Calculated properties

| Crystal | Space group | Case | Theory | Remark | Formation energy [eV] |
|---|---|---|---|---|---|
| Si₃C₂Ge | P3m1 | neutral Si interstitial, 24-atom cell, from the pure elements | LDA | doubtful: it includes the strain energy of another functional's geometry | 0.90 |
| Mo₂W₂TaC₅ | P3m1 | neutral vacant W site (site 1 of 2), 40-atom cell, from the pure elements | PBEsol | - | 6.37 |
| In₃Ni₂ | P-3m1 | neutral In antisite on the Ni site, 30-atom cell, Ni-rich | MACE-MPA-0 (machine-learned potential) | - | 2.06 |
| PdSeS | P2₁/c | neutral vacant Se site, 24-atom cell, from the pure elements | PBEsol | - | 1.66 |
| VNbTi₂O₈ | P1 | neutral vacant O site (next to 2 Nb and 1 Ti), 36-atom cell, from the pure elements | r²SCAN | doubtful: it includes the strain energy of another functional's geometry | 5.24 |
| NbMoAs2 | P-3m1 | neutral As vacancy (site 2 of 2), 32-atom cell, from the pure elements | PET-MAD-S 1.6 (machine-learned potential) | - | 3.43 |
| zinc telluride | I-4m2 | neutral Te antisite on the Zn site, under -1.2% of biaxial strain in the (001) plane, 32-atom cell, Zn-rich | PBE | - | 3.58 |
| AlGa₂InO₆ | R3 | neutral In antisite on the Al site, 40-atom cell, from the pure elements | TPSS | doubtful: it includes the strain energy of another functional's geometry | 4.56 |
| Al₃Ga₃PSb₅ | P3m1 | neutral vacant Al site (site 1 of 3), 36-atom cell, from the pure elements | PBEsol | doubtful: it includes the strain energy of another functional's geometry | 1.84 |
| Ti₂N₂O | Cmc2₁ | neutral vacant N site, 30-atom cell, from the pure elements | PBE | - | 3.81 |
| Zr2CN | P4/mmm | neutral Zr vacancy (next to 6 N), 48-atom cell, from the pure elements | r²SCAN | doubtful: it includes the strain energy of another functional's geometry | 3.10 |
| AlInBN₃ | Cm | neutral vacant B site (next to 3 N), 36-atom cell, from the pure elements | PET-OMat-S (machine-learned potential) | - | 5.34 |
| Ti₂HfBa₃O₉ | Cmm2 | neutral vacant O site (next to 2 Hf), 30-atom cell, from the pure elements | r²SCAN | doubtful: it includes the strain energy of another functional's geometry | 7.24 |
| GeSSe | P3m1 | neutral S interstitial, 24-atom cell, from the pure elements | SevenNet-l3i5 (machine-learned potential) | doubtful: it includes the strain energy of another functional's geometry | 1.34 |
| Y3Hf3CoHg2 | Amm2 | neutral Y-on-Hg antisite, 27-atom cell, from the pure elements | r²SCAN | doubtful: it includes the strain energy of another functional's geometry | 1.54 |
| trirutile magnesium antimonate | - | neutral Sb antisite on the Mg site, 36-atom cell, from the pure elements | r²SCAN | - | 7.73 |
| HfMoN2 | P-6m2 | neutral O interstitial, 36-atom cell, from the pure elements | PBEsol | doubtful | -0.44 |
| WGe₂SiO₈ | Immm | neutral W antisite on the Ge site, 24-atom cell, from the pure elements | r²SCAN | doubtful: it includes the strain energy of another functional's geometry | -0.01 |
| YLuCl6 | P-6 | neutral Y interstitial, 24-atom cell, from the pure elements | PBE | doubtful: it includes the strain energy of another functional's geometry | 1.86 |
| AlScN₂ | P4/mmm | neutral vacant N site (next to 4 Al and 2 Sc), 32-atom cell, from the pure elements | r²SCAN | - | 3.74 |
| Nb₂Se₃ | P-1 | neutral Se interstitial, 30-atom cell, Se-rich | r²SCAN | doubtful: it includes the strain energy of another functional's geometry | 3.10 |
| Mo₂W₂S₅Se₃ | P3m1 | neutral vacant Mo site (site 1 of 2), 36-atom cell, from the pure elements | PET-OMat-S+D3(BJ) (machine-learned potential) | - | 6.25 |
| Ga2PAs | F-43m | neutral P-on-Ga antisite (next to 4 P), 32-atom cell, from the pure elements | revPBE | doubtful: it includes the strain energy of another functional's geometry | 2.68 |
| ZnSnSe₂ | R3m | neutral Sn antisite on the Se site (next to 3 Sn), 28-atom cell, from the pure elements | PET-MAD-S 1.6+D3(BJ) (machine-learned potential) | - | 1.91 |
| AlGa₄As₅ | R3m | neutral vacant Ga site (site 1 of 4), 30-atom cell, from the pure elements | PBE | - | 3.23 |
| Ta3AlC2 | P63/mmc | neutral C-on-Al antisite, 48-atom cell, from the pure elements | PBEsol | - | 5.01 |
| ZrHf₃Si₄Se₂S₂ | Cm | neutral Se antisite on the S site, 48-atom cell, from the pure elements | PBE | doubtful: it includes the strain energy of another functional's geometry | 0.62 |
| ZrHfSe₄ | P-3m1 | neutral Zr interstitial, 24-atom cell, from the pure elements | PBE+D3(BJ) | - | -1.71 |
| Mg2Zr3O8 | P63mc | neutral Zr-on-Mg antisite (4-fold site), 26-atom cell, from the pure elements | MACE-MPA-0 (machine-learned potential) | - | -0.25 |
| Ge₂Si | P3m1 | neutral Si antisite on the Ge site (next to 3 Ge and 1 Si), under +4.5% of biaxial strain in the (0001) plane ({111} on the underlying cubic axes), 24-atom cell, Ge-rich | PBEsol | - | -0.12 |
| GaYInScN₄ | P2/m | neutral In antisite on the Sc site, 32-atom cell, from the pure elements | optB88-vdW | doubtful: it includes the strain energy of another functional's geometry | 4.82 |
| Al₂Ga₃Sb₅ | Cm | neutral Al antisite on the Ga site (site 3 of 3), 30-atom cell, from the pure elements | PET-OMat-S (machine-learned potential) | - | -0.01 |